First-principles data

Crystal	Space group	Method	Result	expt.
CuSb₃Zr₅	P6₃/mcm, #193	r2SCAN	bulk modulus 124 GPa	-
6H-perovskite Ba₃MgO₉Sb₂	-	r2SCAN	binding energy of a hydrogen-like donor 29.1 meV; orbital radius of a hydrogen-like donor 14.4 Å; static permittivity that screens a point charge 17.1	-
SbYZr	I4/mmm, #139	r2SCAN	density 6.58 g/cm³; energy above competing phases 15 meV/atom; cohesive energy 5.05 eV/atom; states at Fermi level 0.94 per eV per atom	-
HoRh6GeSi3	P-6m2	r2SCAN	density 9.72 g/cm³; energy above competing phases 28 meV/atom; states at Fermi level 0.32 per eV per atom	-
hexagonal tungsten monocarbide(101̄0)	P6̄m2, #187	r2SCAN	surface energy 4.0 J/m2	WC (P-6m2): mean surface energy 2.8 J/m²
O₃₂RhSn₇W₈(001)	C2, #5	r2SCAN	surface energy 0.5 J/m2	-
LaS₃Sc	Pnma, #62	HSE06	formation energy -2.3 eV/atom	-
Ti2B3	Cmcm	r2SCAN	shear modulus 236 GPa; Young's modulus 534 GPa	-